DFT results

r²SCAN run on TiNbMnRu (P4mm) finished: field gradient Vzz (Ti) = -0.45 ×10²¹ V/m², field gradient's asymmetry (Ti) = 0.00, quadrupole coupling size (Ti) = 2.69 MHz, highest NQR line (Ti) = 0.576 MHz, field gradient Vzz (Nb) = 0.68 ×10²¹ V/m², field gradient's asymmetry (Nb) = 0.00
r²SCAN run on orthorhombic AgInTeS4 (#74) finished: field gradient Vzz (Te) = -2.75 ×10²¹ V/m², field gradient's asymmetry (Te) = 0.40
r²SCAN run on rhombohedral Sr3RhCmO6 (#167) finished: field gradient Vzz (Sr) = 4.41 ×10²¹ V/m², field gradient's asymmetry (Sr) = 0.97, quadrupole coupling size (Sr) = 32.5 MHz, highest NQR line (Sr) = 4.98 MHz, field gradient Vzz (Rh) = 2.82 ×10²¹ V/m², field gradient's asymmetry (Rh) = 0.00
r²SCAN run on rhombohedral YSc3Pd8Sn4 intermetallic (#166) finished: field gradient Vzz (Y) = -2.88 ×10²¹ V/m², field gradient's asymmetry (Y) = 0.00